DFT results

## Co2AgSn (space group P4/mmm)
LDA results
magnetocrystalline anisotropy per volume (positive for an easy axis): -1.289 MJ/m³
orbital moment of the most magnetic element: 0.040 μB
Poisson's ratio (Hill average): 0.353
longitudinal speed of sound in a polycrystal: 5.008 km/s
transverse speed of sound in a polycrystal: 2.387 km/s
elastic Debye temperature: 335.8 K

## Co4 Fe1 Ga2 Zn1 (space group P4/mmm)
LDA results
magnetocrystalline anisotropy per volume (positive for an easy axis): 0.059 MJ/m³
orbital moment of the most magnetic element: 0.051 μB
Poisson's ratio (Hill average): 0.316
longitudinal speed of sound in a polycrystal: 6.111 km/s
transverse speed of sound in a polycrystal: 3.167 km/s
elastic Debye temperature: 476.8 K

## Mn1 Ni6 Pt1 (space group P4/mmm), SL with (m, n) = (1, 1)
LDA results
magnetocrystalline anisotropy per volume (positive for an easy axis): -1.599 MJ/m³
orbital moment of the most magnetic element: 0.012 μB
Poisson's ratio (Hill average): 0.305
longitudinal speed of sound in a polycrystal: 5.665 km/s
transverse speed of sound in a polycrystal: 2.998 km/s
elastic Debye temperature: 451.4 K